Computed values

With r²SCAN+rVV10, we obtain for a surface O atom (bonded to 2 Ga, and to Si of the adsorbate; 0.4 Å below the adsorbate-free surface's top heavy atom) beside reacted SiMe3Cl (split into C3H9Si (on O) and Cl (on Zn)) on bare a-InGaZnO$_{4}$ (surface coverage 0.86 nm⁻²) (remark: one small patch, and a learned potential made the glass; other products may be lower) an O-Ga bond length (min) of 1.92 angstrom, a max. O-Ga bond distance of 1.94 angstrom and an O–Si bond length to the adsorbate of 1.70 angstrom. With r²SCAN+rVV10, we obtain for a surface O atom (bonded to 2 Ga, and to Ga of the adsorbate; 1.7 Å below the adsorbate-free surface's top heavy atom; one of 2 alike) beside the adsorbed product of the step (O)2GaEt* + H2O → (O)2Ga(OH)* + C2H6 (earlier: GaEt3 binds at O-H and loses Et as C2H6, then the grafted group loses Et as C2H6 to another O-H) on hydroxylated β-Ga$_{2}$O$_{3}$(010) (5.8 terminal OH/nm², 5.8 bridging OH/nm²) (surface coverage 0.73 nm⁻²) (remark: the product may have lower forms) an O-Ga bond length (min) of 1.85 angstrom, a max. O-Ga bond distance of 1.92 angstrom and an O–Ga bond length to the adsorbate of 1.94 angstrom.